Within PBEsol, AlVTi5C3 in R3m (-0.5% axial strain in the [0001] direction) is found to have a magnetization M of 0.00 μB per atom.

Within PBEsol, VNbLaSi2C in P4/mmm (at 10 GPa) is found to have a ΔV/V0 of -5.573 %.

Within PBEsol, Ni2PdTa in P4/mmm is found to have a minimum optical phonon frequency ω_min at the Γ point (imaginary modes negative) of 83.43 1/cm.

Within HSE12s, Co6InSb in P4/mmm is found to have a magnetization M of 1.30 μB per atom.

Within PBEsol, Cu4Pt3 in R3m ((0001) biaxial strain, ε∥ = +2%, ε⊥ = 0) is found to have a DOS within ~0.2 eV of EF of 0.545 states/eV per atom, an energy relative to the unstrained structure of 16.29 meV/atom and a mean biaxial stress (tension positive) of 9.277 GPa.

Bi2ZnNa4 in R-3m was studied in HSE06, where its theoretical minimum vertical band gap equals 0.804 eV.

CdSiN2 in I-42d (-1.2% biaxial strain in the (001) plane) was studied in r2SCAN, where its direction-averaged hole mass mh (harmonic mean) equals 1.024 m_e, its energy relative to the unstrained structure equals 2.461 meV/atom and its mean biaxial stress (tension positive) equals -2.720 GPa.

Within PET-OMAD-S (machine-learned potential), PtHfTe4 in P1 (remark: doubtful: it includes the strain energy of another functional's geometry) is found to have an E_form of -0.51 eV atom⁻¹.

Ca2FeRu3Si2P2 in Iba2 was studied in PBEsol, where its E_form equals -0.84 eV atom⁻¹.

In2Ru8Sc5Zr in P2/m was studied in r2SCAN+SOC, where its theoretical electronic band gap equals 0.00 eV.

Within r2SCAN, Ni2NbGe2 in I4/mmm is found to have an atomic volume of 13.9 Å3/atom.

MoNb2TaC4 in P1 (ordered Cm structure) was studied in r2SCAN+SOC (remark: doubtful: it includes the strain energy of another functional's geometry), where its ΔE relative to the C2/m configuration equals -2.721 meV/atom.